DFT results

Q: What does hybrid DFT (HSE06) give for MnWO4 (manganese(II) tungstate) (#13) (remark: not the ground state)?
A: The average bond length from Mn to its 6 closest atoms is 2.189 Å.